Computed values

crystal & space group & case & functional & remark & substitutional energy [eV] \\
\hline
Ti$_{3}$AlB$_{4}$ & Pmmm, orthorhombic & substitutional indium on the aluminum site, 1 in 4 & PBEsol & - & 1.0 \\
rhombohedral graphite (C) & R-3m, rhombohedral & substitutional selenium, 1 in 50 & HSE06 & doubtful: it includes the strain energy of another functional's geometry & 5.4 \\
Sn$_{3}$GeSi$_{6}$ & R3m, rhombohedral & substitutional aluminum on the tin site (site 2 of 3), 1 in 12 & r²SCAN+rVV10 & - & -0.1 \\
Zr$_{2}$Ag & I4/mmm, tetragonal & substitutional gold on the silver site, 1 in 9 & PBEsol & - & -1.0 \\
Sc$_{5}$AgS$_{8}$ & I-4m2, tetragonal & substitutional selenium on the sulfur site (next to 4 Sc), 1 in 16 & r2SCAN & - & 0.4 \\
Pt2BiSe3 & R-3m & Pb substituting for Bi, 1 in 4 & r2SCAN & doubtful: it includes the strain energy of another functional's geometry & -0.5 \\
wolframite-type MgWO$_{4}$ & P2/c, monoclinic & substitutional indium on the magnesium site, 1 in 4 & PBEsol & - & 4.0 \\
AgIn3Sn2S8 & R3m & P substituting for Sn (6-fold site), 1 in 4 & r2SCAN & - & 1.3 \\
Ir$_{5}$Rh & Amm2, orthorhombic & substitutional silver on the rhodium site, 1 in 6 & r2SCAN & - & 1.4 \\
InAl$_{2}$As$_{3}$ & P1, triclinic & substitutional carbon on the arsenic site (site 6 of 6), 1 in 12 & TPSS & doubtful: it includes the strain energy of another functional's geometry & 2.5 \\
GaP & P4$_{2}$/mnm, tetragonal & substitutional arsenic on the phosphorus site, 1 in 16 & PET-OMat-S (machine-learned potential) & - & 0.2 \\
B8 AlP & - & substitutional cobalt on the aluminum site, 1 in 18 & mBEEF & doubtful: it includes the strain energy of another functional's geometry & 0.7 \\
Ba$_{5}$Bi$_{2}$OSe & P4/mmm, tetragonal & substitutional antimony on the selenium site, 1 in 4 & PBEsol & doubtful & 2.1 \\
red lead (Pb$_{3}$O$_{4}$) & - & substitutional phosphorus on the lead site (3-fold site), 1 in 12 & r2SCAN & - & -0.5 \\
Hf$_{3}$N$_{2}$O$_{3}$ & Cm, monoclinic & substitutional phosphorus on the nitrogen site (site 1 of 4), 1 in 8 & PBEsol & doubtful: two programs disagree under PBEsol & 3.9 \\
Zr$_{2}$PdAl$_{3}$ & R-3m, rhombohedral & substitutional niobium on the zirconium site, 1 in 8 & PBEsol & - & 0.5 \\
CsLiHgSe$_{2}$ & I-4m2, tetragonal & substitutional cobalt on the lithium site, 1 in 5 & MACE-MPA-0 (machine-learned potential) & - & 2.9 \\
Ag$_{3}$Cu$_{3}$Al & R3m, rhombohedral & substitutional indium on the silver site (site 3 of 3), 1 in 12 & AM05 & doubtful: it includes the strain energy of another functional's geometry & -0.2 \\
Ga7P4As3 & Cm & Si substituting for Ga (site 7 of 7), 1 in 14 & PBEsol & doubtful & 1.2 \\
Ba$_{2}$SnBiO$_{6}$ & Fm-3m, cubic & substitutional lead on the bismuth site, 1 in 4 & AM05 & doubtful: it includes the strain energy of another functional's geometry & 0.4 \\
PdNb2S6 & C2/m & Bi substituting for S (site 2 of 3), 1 in 18 & mBEEF & doubtful: it includes the strain energy of another functional's geometry & 1.9 \\
Bi4Ta2O11 & P-1 & Cd substituting for Bi (site 3 of 4), 1 in 8 & SCAN & doubtful: it includes the strain energy of another functional's geometry & 0.7 \\
enargite-type Cu$_{3}$SbS$_{4}$ & - & substitutional bismuth on the antimony site, 1 in 4 & r²SCAN+SOC & doubtful: it includes the strain energy of another functional's geometry & 0.3 \\
Cd$_{6}$SSe$_{2}$Te$_{3}$ & Cm, monoclinic & substitutional gallium on the cadmium site (site 5 of 6), 1 in 18 & PET-MAD-S 1.6 (machine-learned potential) & - & 0.8 \\